DFT results

| Crystal | Functional | Remark | Thermochemical threshold energy at 0 K [eV] |
|---|---|---|---|
| the gas-phase dissociative ionization e⁻ + Ni(PMe3) → Ni + PMe3⁺ + 2 e⁻ | B2GP-PLYP-D3(BJ)//ωB97X-D3(BJ) | not checked against measurements; the double hybrid and the other functionals disagree; a ground state's spin is unsure | 10.03 |